Q: What does GGA-PBEsol give for the Sc adatom on the CrB-type ScSi(010) surface with mixed Sc/Si termination (unreconstructed, termination with the lowest surface energy) (remark: not checked against measurements; uses lower magnetic states in which it wasn't relaxed)?
A: The effective formation energy (stoichiometric bulk reference, 300 °C) is 2.86 eV.

Q: What does DFT-LDA give for tetragonal (P42/nmc) HfO2 with Sr on 3.12% of the cation sites and compensating vacancies on 1.56% of the O sites (clamped to the polar phase's (111) plane at -3% biaxial strain, in its own lowest orientation, one quasi-random Hf31SrO63 cell) (remark: the same calculation in r2SCAN+rVV10 missed its lab check; the tetragonal cell is distorted, and is tetragonal only on average)?
A: The total energy difference with respect to the Pca2_1 ferroelectric film is -3.2 meV per formula unit.

Q: What does HSE06 on r2SCAN geometries give for an O atom (bonded to 2 In, 1 Ga and 1 Zn; 3.67 Å from the defect) at interstitial H (charge +1; as a hydroxyl; nearest metals In at 2.3 Å, Ga at 2.6 Å, In at 2.6 Å, In at 2.7 Å and Ga at 2.9 Å) in a-InGaZnO (In:Ga:Zn = 2:2:1) (remark: such values missed their lab check; a learned potential made the glass)?
A: The oxygen-17 quadrupolar coupling C_Q is -1.52 MHz.

Task: estimate the r2SCAN+rVV10 result for dicarbonyl(cyclopentadienyl)(ethyl)ruthenium adsorbed on bare Mo(110) (1.12 nm² cell).
Answer: nearest-neighbor distance from the molecule's C to surface Mo 2.04 Å, nearest-neighbor distance from the molecule's O to surface Mo 2.18 Å, nearest-neighbor distance from the molecule's Ru to surface Mo 2.84 Å, maximum relative elongation of the molecule's C–O bonds on adsorption 16 % and q_Bader of the adsorbed molecule -2.15 e

Task: estimate the HSE06 + Boltzmann transport with a constant mean free path result for Ba4Bi3 (I-43d) (r2SCAN lattice parameters and atomic positions) (remark: the same calculation in r2SCAN missed its lab check; without dispersion, so weakly bound layers or chains may lie too far apart).
Answer: ordinary RH at 295 K (low-field limit, negative if electron-like) 16.4 ×10⁻¹⁰ m³/C

Task: estimate the PBEsol ΔSCF on r2SCAN+rVV10 geometries result for a Cl atom (bonded to 3 Ru of the surface) of reacted TiCl4 (split into Cl3Ti (on O and Ru) and Cl (on Ru)) on Ru(0001), with a quarter layer of O in hcp hollows (2×2) (coverage 0.99 per nm²) (remark: not checked against measurements; other products may be lower).
Answer: Cl 2p3/2 core-level shift (CLS) from Cl bound to Ti in gas-phase TiCl4 after conversion to the vacuum scale by adding the adsorbate-free surface's work function -1.84 eV

Q: What does scalar-relativistic r2SCAN give for the sulfur–hafnium neutral-atom pair in isolation (lowest-energy electronic state found)?
A: The E_HOMO at R = 2 Å is -4.96 eV.

Task: estimate the RPBE//rev-vdW-DF2 result for the reaction IrCl(CO)3* + H* → Ir(CO)3* + HCl* on Al/Ir-terminated IrAl(110) (remark: an earlier saddle may be higher).
Answer: activation energy relative to the separately adsorbed reactants 0.61 eV

Task: estimate the GGA-PBEsol result for the band of the Si-O stretch of OH bonded to Si (mixed with the motion of the slab's own bonds; bend of OH bonded to Si; the lower in wavenumber of 2 such; 3 modes per cell) at the reacting site after the step O-H* + HfCl4 → O-HfCl3* + HCl on amorphous SiO2 surface model (OH coverage = 4.1 nm⁻²) (supercell cross-section 1.5 nm²) (remark: such values missed their lab check in r2SCAN+rVV10; one small patch, and a learned potential made the glass; the product may have lower forms).
Answer: intensity-weighted band centre (harmonic) 958 cm-1

Task: estimate the DFT-LDA result for Cr-doped tetragonal (P42/nmc) HfO2 with Cr on 18.8% of cation sites and compensating vacancies on 4.69% of O sites (stress-free, Hf26Cr6O61 SQS supercell, one configuration) (remark: the same calculation in r2SCAN+rVV10 missed its lab check; the tetragonal cell is distorted, and is tetragonal only on average).
Answer: mean strain-clamped static permittivity, electronic plus ionic 30.3, lowest principal static κ at fixed strain 19.1, intermediate principal value of the clamped static dielectric tensor 30.6 and largest eigenvalue of the static dielectric tensor at fixed strain 41.1

Q: What does r2SCAN+rVV10 give for an O atom (in C2H3O; bonded to C, and to Si of the surface) of reacted acetic acid (split into C2H3O (on Ni and Si) and OH (on Si)) on pristine (010) facet of Pnma NiSi (smallest lattice constant b) (θ = 0.89 nm⁻²) (remark: the thin slab distorts; the surface is metastable, as it has a lower form; other products may be lower)?
A: The bonded O–C distance is 1.37 Å, the d(O–Si_surf) is 1.68 Å and the vertical position with respect to the top non-H surface atom prior to adsorption is 1.4 Å.

Q: What does r2SCAN on r2SCAN+rVV10 geometries give for a surface S atom (bonded to H and Ge; 0.1 Å below the surface's top heavy atom; one of 4 alike) of Ge(100)-(2×1), with one SH and one H on each dimer, and every SH on the same side of the row?
A: The Bader atomic charge q(S) in the electronic ground state is -0.35 e, the Bader charge of S with the core hole (hole charge included) is -0.25 e and the range of initial-state S 2p3/2 core-level shifts among like atoms (max − min) is 0.38 eV.

Q: What does rev-vdW-DF2//r2SCAN+rVV10 give for the reaction CuH2* → Cu vacancy + CuH2(g) at a top Cu atom (originally bonded to 4 Cl) on CuCl2(001) (1.67 nm^2 surface supercell) (remark: not checked against measurements; a lower magnetic state may exist; a state may be metastable; an electron also moves, which the equation doesn't show; electrons also move or pair; includes a rearrangement of the surface; its electronic state is in doubt)?
A: The energy to desorb the etch product is 4.41 eV.

Q: What does LAK with a full core hole on r2SCAN geometries give for an O atom (of a hydroxyl; neighbours In at 2.07 Å (which has 4 O), In at 2.18 Å (5 O); H at 0.981 Å; 0.98 Å from the defect) at interstitial H (charge +1; as a hydroxyl; nearest metals In at 2.6 Å, In at 2.7 Å, Ga at 2.8 Å, In at 2.8 Å and Ga at 2.9 Å) in a-InGaO (In:Ga = 1:1) (remark: such values missed their lab check; a learned potential made the glass)?
A: The O K-edge onset energy relative to that of the same atom in the defect-free cell is 2.72 eV and the ΔE_centroid (O K-edge XAS, relative to the same atom without the defect) is 1.19 eV.

Q: What does r²SCAN give for D022 TaNi3?
A: The cell parameter a is 3.5992 Å and the c is 7.4149 Å.
In experiments on TaNi3 (I4/mmm), a = 3.627, c = 7.455 Å (D022).

Task: estimate the one-shot HSE06 on r2SCAN+rVV10 orbitals and geometries result for an unsupported 8-cation-layer HfO2 (100) slab cleaved from the tetragonal P42/nmc phase (reference cell for hkl: 3.6 × 3.6 × 5.2 Å, adsorbate loading per face: 1 H2O per 37 Å²) (remark: this method missed its lab check; it may have no barrier to the lower form; sensitive to the arrangement of H; only metastable; the k-mesh can miss a band edge).
Answer: E_vac − E_VBM(bulk) on the side with the higher vacuum level 8.59 eV and ionisation energy from the bulk band edge (face with the lower vacuum level) 7.49 eV

Q: What does HSE06 on r2SCAN+rVV10 geometries give for bilayer 3R-MoSe2 with stacking sequence AbA-BcB from bottom to top (under +1% biaxial strain, stacking listed bottom to top, anions in uppercase) (remark: not checked against measurements)?
A: The Γ-point valence band edge referenced to the upper vacuum level is -5.546 eV, the VBM weight on layer 1 from the bottom is 47 %, the VBM weight on layer 2 from the bottom is 53 %, the K-valley conduction band edge Ec relative to the vacuum level on the upper side is -4.027 eV, the layer-projected weight of the conduction band minimum (CBM) on layer 1 from the bottom is 100 % and the layer-projected weight of the conduction band minimum (CBM) on layer 2 from the bottom is 0.00 %.

Task: estimate the rev-vdW-DF2//r2SCAN+rVV10 result for the reaction N-H* + Mo(NMe2)4 → N-Mo(NMe2)3* + HNMe2 (Mo(NMe2)4 = tetrakis(dimethylamido)molybdenum) at a full inhibitor layer of acetic acid (bound by AcOH + NH2* → C2H3O2* + NH3; 4.3 per nm²), less one molecule per cell, on amorphous Si3N4 with surface densities of 4.3 NH2 and 4.3 NH per nm² (simulation cell cross-section 1.16 nm²) (remark: not checked against measurements; its edge-sharing tetrahedra may be unusually reactive; its electronic state is in doubt; one patch of a glass that a learned potential made; the slab has a lower form).
Answer: ΔE, separated reactants → adsorbed products 0.13 eV

Q: What does LAK on r2SCAN geometries give for an O atom (neighbours Ga at 1.86 Å (which has 4 O), In at 2.13 Å (5 O), In at 2.21 Å (5 O); 2.43 Å from the defect) at an O vacancy (charge +2; the missing O was bonded to 3 In and 1 Ga; nearest metals In at 2.2 Å, Ga at 2.3 Å, In at 2.3 Å, In at 2.8 Å and Ga at 3.1 Å) in a-InGaO (In:Ga = 3:1) (remark: such values missed their lab check; a learned potential made the glass; the sign means little, as η is near 1)?
A: The oxygen-17 quadrupolar coupling C_Q is -4.34 MHz and the ηQ is 0.91.

Q: What does r2SCAN+rVV10 give for one Mo atom on free-standing monolayer 1T-HfSe2 with one Se vacancy in the upper face (at the transition state for passing through)?
A: The sheet deformation energy is 2.60 eV.

Q: What does r2SCAN ΔSCF on r2SCAN+rVV10 geometries give for an N atom (in C6H18HfN3; bonded to 2 C and Hf) of the adsorbed product of the step Hf(NMe2)4 → Hf(NMe2)3* + NMe2* on uncovered (111) face of iridium (θ = 0.98 nm⁻²) (remark: its lab check passed, but had no case like this; the product may have lower forms; the hole is probably overscreened in this small cell)?
A: The N 1s XPS peak position on a Fermi-referenced binding-energy scale calibrated with one measured line is 397.99 eV.

Q: What does rev-vdW-DF2 give for Al(hfac) adsorbed on Rh(211) (hfac: hexafluoroacetylacetonate) (remark: this method missed its lab check)?
A: The formation energy with Al(s), H2O(g), CH4(g), HF(g) and H2(g) as reference species is 4.79 eV.

Task: estimate the r²SCAN result for the 12 non-hydroxyl O atoms (those within 4 Å of the defect) at interstitial H (charge -1; as a hydroxyl; nearest metals Ga at 2.6 Å, Zn at 2.6 Å, Zn at 2.7 Å, In at 3.0 Å and Ga at 3.2 Å) in InGaZnO4 (amorphous) (remark: not checked against measurements; a learned potential made the glass; it may ionize in a larger cell; metals trap two of the electrons, and in HSE06 such forms are almost never as stable as charge +1; includes a lasting rearrangement of the glass; without the cell's charged background, about 0.2 eV higher per unit of positive charge).
Answer: mean initial-state chemical shift in O 1s binding energy with respect to the same sites in the defect-free host -0.14 eV

Task: estimate the r²SCAN result for Mg at the Cu(111)/β-Si3N4(0001) coincidence interface (A = 0.50 nm² per solute, coincidence lattice of 9:1 surface meshes, azimuthal rotation 0°, Si3N4 strained by -0.3% and -0.3%) (remark: this method missed its lab check; an idealized interface, with no sites tried inside the Si3N4; the conductor would break within itself first; the fracture surfaces are metastable; includes a transfer of charge that parted faces wouldn't have).
Answer: Rice-Wang strengthening energy per solute atom (positive = strengthening, negative = embrittling), solute remaining on the Si3N4 surface -0.73 eV and ΔW_sep (solute on the Si3N4 fracture surface) -0.23 J/m^2

Q: What does HSE06 on r2SCAN geometries give for a Ga atom (bonded to 4 O at 1.79 to 1.86 Å) in a-GaZnO (Ga:Zn = 5:1) (non-defective cell, melt-quench realization 2) (remark: such values missed their lab check; a learned potential made the glass)?
A: The ⁷¹Ga NMR quadrupolar coupling parameter C_Q is -15.5 MHz.

Task: estimate the ωB97M-V//ωB97X-D3(BJ) result for the gas-phase addition pathway from WO2Cl2 + NH3 to WO(NH2)(OH)Cl2.
Answer: Eckart tunneling coefficient of the highest-lying transition state at 100 °C 4, Eckart tunneling coefficient of the highest-lying transition state at 200 °C 2.2, Eckart tunneling coefficient of the highest-lying transition state at 300 °C 1.7 and Eckart tunneling coefficient of the highest-lying transition state at 400 °C 1.5

Q: What does ωB97X-D3(BJ) give for gaseous Si(SH)4⁻ (doublet, anion of: tetrakis(sulfanyl)silane)?
A: The shortest Si–S bond length (central atom to ligand) is 2.188 Å, the longest centre–ligand distance r_max(Si–S) is 2.325 Å, the θ_min(S–Si–S) is 89 deg and the maximum S–Si–S valence angle is 165 deg.

Task: estimate the r2SCAN+rVV10 result for one Mo atom on a substrate-free 1T-TiS2 single layer with an isolated S vacancy in the upper atomic plane of S (at the global energy minimum).
Answer: height above the mid-plane of the sheet 1.17 Å, atoms-in-molecules (AIM) charge on Mo 0.94 e, Hirshfeld moment on Mo 0.00 μB, M_tot 2 μB, shortest Mo-S distance 2.31 Å and shortest Mo-Ti distance 2.54 Å

Task: estimate the B2GP-PLYP-D3(BJ)//ωB97X-D3(BJ) result for the gas-phase dissociation Rh(MeCp)(C2H4)2 → Rh(MeCp)(C2H4) + C2H4 (remark: not checked against measurements).
Answer: bond dissociation energy D_0 1.83 eV

Q: What does HSE give for interstitial Ti in 4H-SiC (P63mc) (4H polytype, charge +3, spin 1/2, about Cs symmetry, nucleus: C with 4 Si at 1.77 to 1.90 Å, 3.96 Å from the atom with the most spin)?
A: The A_iso(¹³C) is 5.58 MHz, the anisotropic ¹³C HFC A_aniso (A∥ = A_iso + 2A_aniso) is 0.89 MHz, the net unpaired spin inside the atomic Voronoi polyhedron is 0.005 electrons, the l = 0 projected spin population in the atom's PAW sphere is 0.001 electrons and the spin-up minus spin-down p occupation in the atom's PAW sphere is 0.003 electrons.

Q: What does optB88-vdW//rev-vdW-DF2 give for the reaction WCl6(g) + 5/2 Si2H6(g) → WSi2(s) + 3 SiCl2(g) + 15/2 H2(g) (remark: this method missed its lab check, putting depositions too far uphill)?
A: The electronic reaction energy ΔEr is -0.33 eV, the ΔrG at 200 °C, pi = 1 bar for every gas is -4.83 eV, the ΔrG at 300 °C, pi = 1 bar for every gas is -5.67 eV and the ΔrG at 400 °C, pi = 1 bar for every gas is -6.52 eV.

Task: estimate the LDA + Kubo-Greenwood on PBEsol geometries result for randomly distributed Ni vacancies in NiAl (nickel monoaluminide) (Pm-3m) (mean over directions with stationary atoms, defect-to-lattice-site ratio 6.1:100, or 12% of the nickel positions) (remark: not checked against measurements).
Answer: electrical resistivity in the T → 0 limit 20.0 μΩ-cm and residual resistivity per unit defect concentration 3.3 μΩ cm per % of sites